Calculated properties

r²SCAN predicts that monoclinic CsHgF$_2$ in No. 14 has a Hg quadrupolar coupling constant C$_Q$ (absolute value) of 373 MHz and a frequency of the uppermost Hg NQR line of 189 MHz.
r²SCAN+rVV10 shifted to the HSE06 gap gives triclinic CsLiCuBr$_4$ in No. 2 a calculated absorption threshold measured from the band-gap energy of 0.03 eV, a direct-transition absorption onset at α = 10 × 10⁴ cm⁻¹ of 2.20 eV, an absorption coefficient at 589 nm from direct transitions of 1.0 per μm and a η$_{max}$ of an ideal 0.5 μm thick solar cell (direct transitions only) of 20.1 %.
r²SCAN gives the 197Au Mössbauer parameters of rhombohedral Ni$_3$Au$_2$Sn$_2$ in No. 166 a quadrupolar splitting for Au of -1.05 mm/s, a gold electric field gradient (V$_{zz}$) of -9.92 ×10²¹ V/m² and an Au quadrupolar asymmetry parameter η$_Q$ of 0.00.
r²SCAN+rVV10 gives triclinic RbY$_6$C$_2$Br$_{12}$ in No. 2 a magnetic moment per atom of 0.00 μ_B/atom.
r²SCAN predicts that the 193Ir Mössbauer spectrum of Hf2IrPt in Cmcm has a quadrupolar splitting for Ir of -2.37 mm/s, an iridium electric field gradient (V$_{zz}$) of -13.9 ×10²¹ V/m² and an Ir quadrupolar asymmetry parameter η$_Q$ of 0.81.
r²SCAN+SOC gives trigonal NiPt$_3$Ag$_2$ in No. 164 an orbital moment of Ni for c-axis magnetisation of 0.044 Bohr magnetons and an orbital moment per Ni atom (M ∥ a) of 0.005 Bohr magnetons.
r²SCAN gives the 197Au Mössbauer parameters of rhombohedral RhPt$_2$Au in No. 166 a quadrupolar splitting for Au of 0.19 mm/s, a gold electric field gradient (V$_{zz}$) of 1.82 ×10²¹ V/m² and an Au quadrupolar asymmetry parameter η$_Q$ of 0.00.
r²SCAN gives orthorhombic V$_2$Pd$_5$Au in No. 55 an Au quadrupolar coupling constant C$_Q$ (absolute value) of 155 MHz and a frequency of the uppermost Au NQR line of 77.6 MHz.
r²SCAN predicts that tetragonal La$_3$Ir$_2$B$_2$N$_3$ in No. 139 has a B quadrupolar coupling constant C$_Q$ (absolute value) of 1.17 MHz and a frequency of the uppermost B NQR line of 0.587 MHz.
r²SCAN gives tetragonal NbPtGa$_2$ in No. 123 a platinum electric field gradient (V$_{zz}$) of 19.9 ×10²¹ V/m² and a Pt quadrupolar asymmetry parameter η$_Q$ of 0.00.
r²SCAN+U gives MgCoP4O12 in C2/c (at 300 K) a 4ph percentage of the scattering rate of heat-carrying modes of 20 and a Wigner coherence term as a percentage of total κ$_L$ of 16.
r²SCAN predicts that hexagonal YPd$_3$AuB in No. 191 has a gold electric field gradient (V$_{zz}$) of -24.5 ×10²¹ V/m² and an Au quadrupolar asymmetry parameter η$_Q$ of 0.00.
r²SCAN predicts that orthorhombic Sc$_7$Au$_2$Se$_2$ in No. 44 has a gold electric field gradient (V$_{zz}$) of 21.7 ×10²¹ V/m², an Au quadrupolar asymmetry parameter η$_Q$ of 0.52, an Au quadrupolar coupling constant C$_Q$ (absolute value) of 287 MHz and a frequency of the uppermost Au NQR line of 150 MHz.
HSE gives Cs2BaNpO6 in Fm-3m a largest sphere-integrated O moment magnitude of 0.16 Bohr magnetons.
r²SCAN+SOC gives hole-type charge carriers in hexagonal Y$_3$Rh$_9$Sn$_3$Si$_2$ in No. 189 (remark: The undoped crystal's own electrons and holes change the coefficient by 10 μV/K or more up to 10²¹ per cm³ at 300 K, up to 10²¹ at 600 K and up to 10²¹ at 900 K, and the second set's often at heavier doping and lower temperature too. Those values, of which some even have their sign reversed, hang on the overlap, and on giving electrons and holes the same relaxation time. HSE06 gives these bands no gap) an absolute Seebeck coefficient S(T = 600 K) at doping level N = 1e+21 cm⁻³ of 9 μV K⁻¹.
r²SCAN with HSE06 band edges predicts that lithium niobite (LiNbO$_2$) has a p-type pinning level above the valence band edge of -0.74 eV and an n-type pinning energy below the conduction band minimum of 0.33 eV.
r²SCAN gives orthorhombic UO$_2$Cl$_2$ in No. 62 (temp. 300 K) a lattice thermal conductivity along the a axis within a single 100 nm grain of 0.96 W m⁻¹ K⁻¹, a phonon thermal conductivity in the b direction inside one 100 nm grain of 2.5 W m⁻¹ K⁻¹ and a c-axis κ$_{ph}$ within one 100 nm crystallite of 0.98 W m⁻¹ K⁻¹.
r²SCAN with HSE06 band edges predicts that antisite Nb on the Lu sublattice in tetragonal scheelite LuNbO$_4$ (in the growth regime where the defect forms most readily) (remark: further charges may be stable) has a formation energy with the Fermi level at midgap of -1.15 eV.
r²SCAN predicts that monoclinic V$_2$O$_5$ in No. 12 has an electron-polaron mass m$_{pol}$ of 6.2 m₀ and an effective mass of the hole polaron of 9.7 m₀.
HSE06+SOC predicts that hole-type charge carriers in 4H-SnS$_2$ has a highest power factor normalised by the relaxation time at 300 K of 32 ×10¹⁰ W/(m K² s), a highest power factor normalised by the relaxation time at 600 K of 68 ×10¹⁰ W/(m K² s) and a highest power factor normalised by the relaxation time at 900 K of 93 ×10¹⁰ W/(m K² s).
HSE06+SOC gives monoclinic Sr$_3$Ge$_2$N$_2$ in No. 11 a thermoelectric power of the undoped crystal at 600 K of -6 μV K⁻¹ and a thermoelectric power of the undoped crystal at 900 K of -9 μV K⁻¹.
r²SCAN+SOC predicts that conduction electrons in monoclinic BiTeSe$_3$ in No. 11 (remark: The undoped crystal's own electrons and holes change the coefficient by 10 μV/K or more up to 10²¹ per cm³ at 300 K, up to 10²¹ at 600 K and up to 10²¹ at 900 K, and the second set's often at heavier doping and lower temperature too. Those values hang on the overlap, and on giving electrons and holes the same relaxation time. r2SCAN can close a real gap. HSE06 gives these bands no gap) has a highest power factor normalised by the relaxation time at 300 K of 0.097 ×10¹⁰ W/(m K² s), a highest power factor normalised by the relaxation time at 600 K of 0.089 ×10¹⁰ W/(m K² s) and a highest power factor normalised by the relaxation time at 900 K of 0.14 ×10¹⁰ W/(m K² s).
HSE06+SOC gives hole-type charge carriers in tetragonal Ag$_3$InAl$_2$Se$_6$ in No. 82 a highest power factor normalised by the relaxation time at 600 K of 18 ×10¹⁰ W/(m K² s).
r²SCAN predicts that the 193Ir Mössbauer spectrum of Mg3TaIr4 in P4/mmm has a quadrupolar splitting for Ir of -0.48 mm/s, an iridium electric field gradient (V$_{zz}$) of -3.03 ×10²¹ V/m² and an Ir quadrupolar asymmetry parameter η$_Q$ of 0.45.
r²SCAN+SOC gives monoclinic NiRh$_2$Se$_4$ in No. 12 a Ni orbital moment for magnetization along [1 0 $\bar{4}$] of 0.059 Bohr magnetons and a Rh orbital moment for magnetization along [1 0 $\bar{4}$] of 0.007 Bohr magnetons.
r²SCAN with HSE06 band edges predicts that the Ca self-interstitial in rhombohedral Ca$_3$WO$_6$ in No. 148 (in the growth regime where the defect forms most readily) (remark: further charges may be stable) has a formation energy E$_f$ of the defect with charge 0 for a Fermi level at the top of the valence band of 3.73 eV.
G0W0@PBE predicts that half-Heusler ZrNiSn in No. 216 (at the r²SCAN equilibrium geometry) has a calculated VBM–CBM gap of 0.53 eV. As measured, it has a band gap of 0.66 eV (half-Heusler, single crystal, ARPES).
r²SCAN+rVV10 shifted to the HSE06 gap predicts that monoclinic C$_{10}$H$_{10}$N$_4$NiS$_4$ in No. 15 has an absorption coefficient at 589 nm from direct transitions of 0.0050 per μm.
r²SCAN+rVV10 gives triclinic C$_{16}$H$_{12}$HgN$_6$O$_4$ in No. 2 a mercury electric field gradient (V$_{zz}$) of 14.1 ×10²¹ V/m², a Hg quadrupolar asymmetry parameter η$_Q$ of 0.89, a Hg quadrupolar coupling constant C$_Q$ (absolute value) of 132 MHz and a frequency of the uppermost Hg NQR line of 74.3 MHz.
r²SCAN predicts that Ca8PdAu2 in C2/m has an Au quadrupolar coupling constant C$_Q$ (absolute value) of 182 MHz and a frequency of the uppermost Au NQR line of 94.9 MHz.
r²SCAN+rVV10 shifted to the HSE06 gap predicts that Cu2PuBr8 in C2/m has a refractive index n (λ = 589 nm) of 2.80.
r²SCAN predicts that a random alloy of Ir0.25Ti0.75O2 in P42/mnm has a formation energy from the elements of -2.69 eV atom⁻¹.